DFT results

Compound  Case  Method  Remark  Result
clean rutile TiO$_{2}$(110) surface  surface Ti atom (bonded to 5 O, and to C of the adsorbate; 0.9 Å below the adsorbate-free surface's top heavy atom) beside the adsorbed product of the step AlMe3 → AlMe2* + Me*, adsorbed at an areal density of 0.87/nm²  r2SCAN+rVV10  the product may have lower forms  shortest Ti–O bond length 1.94 angstrom; maximum bond distance r$_{max}$(Ti–O) 2.40 angstrom; bond length between surface Ti and adsorbate C 2.06 angstrom
As vacancy with 2 added H near the interface of Al$_{2}$O$_{3}$ on As-terminated In$_{0.5}$Ga$_{0.5}$As(001)  depth 1.1 Å in the In$_{0.5}$Ga$_{0.5}$As, upper As-terminated (001) face against Al$_{2}$O$_{3}$, interface 1  DFT-HSE06  one site in one model; not checked against measurements  passivation energy referenced to molecular H$_{2}$ (negative = exothermic, E$_{F}$ at mid-gap of In$_{0.5}$Ga$_{0.5}$As) -0.38 eV
H$_{3}$O⁺-assisted hydrolysis of Si(OH)$_{3}$–CH$_{3}$ (a cluster mimicking low-k organosilica) at the Si–C bond in water  1 further explicit water, etchant at 1 mol/L, dissociative path  r2SCAN-D4/SMD//B3LYP-D4  this method missed its lab check; with so few waters the separated reactants lie too high, so the etchant seems too reactive  Gibbs free energy of the reactant complex relative to the separated reactants at 25 °C 15.8 kJ mol⁻¹; Gibbs energy of the first transition state relative to the separated reactants (Si-C breaks and H transfer, 25 °C) 147.0 kJ/mol; Gibbs energy of the first intermediate relative to the separated reactants (with the bond broken and nothing in its place, 25 °C) 123.4 kJ/mol; G$_{IM2}$ − ΣG(isolated reactants) at 25 °C (bond-cleaved intermediate with the vacated site unoccupied) 128.3 kJ mol⁻¹; G$_{rel}$ of the product complex (25 °C, reference: infinitely separated reactants) -44.8 kJ mol⁻¹
wurtzite cadmium selenide  substitutional Ba impurity at the Cd site  r2SCAN+rVV10  -  Bader charge on Ba for defect charge state q = 0 1.44 e